{"formula": "the aqueous conversion of [Ti(C6H5O7)(OH)3]²⁻ (distorted octahedral, singlet, ligand bound by 1 alcohol O and 2 carboxyl O, protonated at carboxyl O) to [Ti(C6H5O7)(OH)3]²⁻ (octahedral, singlet, ligand bound by 1 alcohol OH and 2 carboxyl O, protonated at coordinated alcohol O)", "case": "ligand, in any protonation state: citrate", "xc": "r2SCAN-D4/SMD//B3LYP-D4 with no outer waters", "remark": "not checked against measurements", "standard Gibbs energy change at 25 °C [kJ/mol]": 3.7}
{"formula": "vacancy-compensated Ga-doped Hf0.5Zr0.5O2 in the antipolar Pbca structure, 6.25% Ga on cation sites, 1.56% V_O on O sites", "case": "εxx = εyy = -2% referred to the polar phase's (001) plane, this phase's own lowest-energy orientation, one SQS realization, Hf15Zr15Ga2O63", "xc": "r2SCAN+rVV10", "effective coordination number of O": 3.4, "mean bond length of O [Å]": 2.125}
{"formula": "the gas-phase dissociative ionization e⁻ + Te(NH2)(NEtMe) → Te(NEtMe) + NH2⁺ + 2 e⁻", "xc": "CCSD(T)//ωB97X-D3(BJ)", "remark": "not checked against measurements", "thermochemical threshold energy at 0 K [eV]": 13.35}
{"formula": "bimolecular step Ta(CH3CH(CH2)CH3)Cl4_ads + H_ads → TaCl4_ads + CH3CH(CH3)CH3_ads on the Al-terminated Al3Ta(110) slab", "xc": "harmonic transition-state theory on rev-vdW-DF2", "remark": "this method missed its lab check on barriers; the program warned about an electronic state", "log10 of the backward rate constant in s⁻¹ (300 °C, per site at unit coverages)": -2.9}